Simulation summary

ZrSSe in P3m1, #156
functional: PBE+D3(BJ)
mass per unit volume: 4.879 g/cc
⟨dNN⟩: 2.595 Å
lattice constant a: 3.681 Å
lattice parameter c: 5.868 Å
mean distance d_avg of the 6 nearest atoms from the Zr site: 2.618 Å

LiNb2O5 in Cmmm, +2.25% uniaxial strain along [010]
functional: MACE-MPA-0 (machine-learned potential)
remark: doubtful: it relaxed to a cell whose proportions differ from the given one's by over 8%
strain energy Es: 1.301 meV atom⁻¹
σ (uniaxial, tension positive): 1.455 GPa